{"compound": "Br6RbSrTi", "space_group": "#9", "method": "HSE06 hybrid DFT", "maximum magnitude of the atomic-sphere moment μ(Ti) [Bohr magnetons]": 0.87}